Within HSE06, PbWO5 (space group Cm) (on the lattice of SnWO5) is found to have a theoretical bandgap of 2.56 eV. As measured, CoFe (phase not stated) has a band gap of 0 eV (metallic, no gap). B2 CoFe was studied in vdW-DF2, where its theoretical bandgap equals 0.00 eV. Within HSE06, Y2CoPtB (space group P4/mmm) (+3% biaxial strain in the (110) plane, other dimensions held) is found to have a theoretical bandgap of 0.00 eV. Within HSE06, Ba2LaZrO6 (space group C2/m) (at 8 GPa) is found to have a theoretical bandgap of 0.00 eV.